Computed values

DFT (r2SCAN) run on InAl3P4 (P-43m), interstitial Mn, an ordered alloy finished: QTAIM charge of the Mn atom with the defect in the +2 charge state = 0.91 e, QTAIM charge of the Mn atom with the defect in the +1 charge state = 0.73 e, QTAIM charge of the Mn atom with the defect in the 0 charge state = 0.51 e
r2SCAN+rVV10 run on β-Si3N4(0001) slab covered with 6.0 Cl/nm² and 6.0 NH/nm², etch step (*N)2(*NH)SiCl + HF(g) + NH3(g) → (*N)2SiClF + *NH2 + NH3(g) (HF breaking the Si-N back bond (to *NH), with NH3 as the proton's relay), simulation box with 1.50 nm² in-plane area (remark: not checked against measurements; other bonds change too; the path runs on past a lower adduct) finished: ΣE(isolated products) − ΣE(isolated reactants) = 1.29 eV, ΔE (separated reactants → adsorbed products) = 1.07 eV, desorption energy E_des of the volatile product = 0.23 eV
harmonic transition-state theory on rev-vdW-DF2 run on reaction H2O2* → 2 OH* on Rh(111) precovered with 1.9 (MeCp) per nm², slab area 1.57 × 10⁻¹⁴ cm² per cell (remark: this method missed its lab check on clean surfaces' barriers) finished: log10 kf(200 °C) in s⁻¹ = 12.7, log10 kf(300 °C) in s⁻¹ = 12.8, log10 kf(400 °C) in s⁻¹ = 12.8, log10 of the site-normalized backward rate constant in s⁻¹ at unit coverages, 300 °C = -10.8
DFT (r2SCAN) run on Ni3Si (nickel silicide) (No. 221), diffusion of interstitial argon, Ar on a Si site with the Si atom pushed out at rest, highest saddle for 3D diffusion, Ar coordinated by 9 Ni and 4 Si, host Ni displaced from lattice sites finished: ħω of Ar (softer of two modes perpendicular to the path, fixed host) = 27 meV, energy ħω of the higher of the two Ar modes transverse to the diffusion path (frozen lattice) = 30 meV
DFT (PBEsol) run on diffusion of the pair of substitutional Si and a vacancy on Cu sites along the Σ5 (310)[001] symmetric tilt grain boundary in θ-CuAl2 (remark: not checked against measurements; the defect's lowest form includes an antisite, and might come apart) finished: segregation energy relative to the same defect in bulk CuAl2 (negative = favourable) = -0.37 eV
r2SCAN molecular dynamics run on aminated monoclinic HfO2(001) with 3.8 bridging NH2 and 3.8 bridging OH per nm², recoil ejection of H from the surface, momentum imparted along the outward normal to the topmost atom, H, held to the surface by 1 H-N bond, 1.06 nm² surface cell at 0 K (remark: not checked against measurements; from the kinematics of one elastic head-on hit from behind, so not a sputtering threshold) finished: lowest helium ion kinetic energy that can impart the threshold recoil = 8.42 eV, lowest neon ion kinetic energy that can impart the threshold recoil = 29.9 eV, lowest argon ion kinetic energy that can impart the threshold recoil = 56.4 eV, lowest krypton ion kinetic energy that can impart the threshold recoil = 115 eV, lowest xenon ion kinetic energy that can impart the threshold recoil = 179 eV, minimum electron kinetic energy needed to reach the recoil threshold = 2.48 keV
LAK on r2SCAN geometries run on MgZnO2 in space group Pmc2₁ with 3.12% Sb substitution on the Zn sublattice, 6.6×10²⁰ cm⁻³, ordered alloy, charge-neutral dopants repeated periodically, cell at the pristine-host r2SCAN lattice, dopant site symmetry m (Cs), spin-orbit omitted (remark: not checked against measurements; another form is close in energy, and other methods may prefer it) finished: ΔE of the lowest split CBM level (doped minus undoped) = -1.688 eV, spectral weight carried by the lowest level arising from the conduction-band-edge splitting = 17 %, ΔE of the second-lowest split CBM level (doped minus undoped) = 0.227 eV, spectral weight carried by the second-lowest level arising from the conduction-band-edge splitting = 82 %
RPBE//r2SCAN+rVV10 run on initially bare tetragonal SrTiO3(001), SrO-ended, after replacing 7.4 O per nm² by 2 F each, reaction O(surface) + F2(g) → 2 F(surface) + 1/2 O2(g), 1.21 nm² cell (remark: not checked against measurements; a rebuilt layer, which a real surface needn't reach) finished: mean differential reaction energy over the range from zero to this coverage = -5.34 eV
DFT (r2SCAN) run on isolated Ni atom dissolved in a-SiOₓ of composition x = 1.75, charge state 0, averaged over cells (remark: the glass is a bond-switching model) finished: net spin moment at the initial site of the migration path = 0.0 μ_B, d_min(Ni–X), X = any atom, migration initial state = 1.98 angstrom, lattice strain energy of the amorphous network before the migration jump = 2.52 eV
DFT (r2SCAN) run on SiC (F-43m), interstitial F at the perfect screw dislocation, Burgers vector 1/2⟨110⟩, line along ⟨110⟩, core structure: glide set, reconstructed with a double period, one defect per 12.3 Å of line finished: nearest-neighbor distance of F in bulk, q = +1 = 1.52 angstrom, Lowdin charge of F, bulk defect in charge state +1 = -0.26 e
DFT (r2SCAN) run on polar orthorhombic (Pca21) HfO2 with Sr on 6.25% of the cation sites and compensating vacancies on 3.12% of the O sites, clamped to the polar phase's (001) plane at -2% biaxial strain, in its own lowest orientation, one quasi-random Hf30Sr2O62 cell (remark: not checked against measurements) finished: total energy difference with respect to the Pca2_1 ferroelectric film = -23.2 meV per formula unit
DFT (r2SCAN) run on intermetallic RuAl (No. 221), H at a vacancy of Ru near Ru on Al's site (remark: not checked against measurements; it's magnetic in only some functionals) finished: ΔEf relative to the most stable H site (Ru-rich limit set by E_f = 0 for a native defect) = 1.39 eV, ΔEf relative to the most stable H site (Al-rich limit set by E_f = 0 for a native defect) = 2.34 eV, relative formation energy of H (most stable site = 0) at chemical potentials midway between the two limits = 1.87 eV
rev-vdW-DF2 run on bond scission step SiH3N(C(CH3)(NCH(CH3)2))(CH(CH3)2)(a) → SiH2N(C(CH3)(NCH(CH3)2))(CH(CH3)2)(a) + H(a) on the Co(0001) facet (remark: this method missed its lab check; a lower, chelated state may have been missed; the path may rise further; it probably has a faster way to split; only an estimate, as no saddle converged; further bonds break past the saddle) finished: activation energy from the adsorbed reactant = 0.13 eV
r2SCAN on r2SCAN+rVV10 geometries run on bare cubic TaN(100), distorted, surface Ta atom (bonded to 5 N, and to Si of the adsorbate; 0.5 Å below the adsorbate-free surface's top heavy atom) beside reacted SiI4 (split into I2Si (on Ta) and 2 × I (on Ta)), coverage 0.65 per nm² (remark: the thin slab distorts; the surface is metastable, as it has a lower form; other products may be lower) finished: ground-state Bader charge of Ta = 1.75 e, Bader charge of Ta with the core hole (hole charge included) = 1.20 e
harmonic transition-state theory on r2SCAN+rVV10//rev-vdW-DF2 run on SiI3OCH3(ads) → CH3O(ads) + SiI3(ads) on HfSi(210) (Si termination, cell axes b < c < a) (remark: the same calculation in rev-vdW-DF2 missed its lab check on barriers; the path may rise further; it probably has a faster way to split; only an estimate, as no saddle converged) finished: reactive sticking coefficient at 300 °C (log10) = 0.0
DFT (PBEsol) run on Mn at the Cu(111)/Ta-terminated rock-salt TaN(111) coincidence interface, solute coverage 1 atom per 0.72 nm², 13:9 coincidence cell, 13.9° rotation, TaN strained -2.3% and -2.3% (remark: the same calculation in r2SCAN missed its lab check; an idealized interface, with no sites tried inside the TaN; the partner has distorted; the conductor would break within itself first) finished: Rice-Wang ΔW_sep per solute, solute retained on the cleaved Cu surface (< 0 embrittling) = 0.14 eV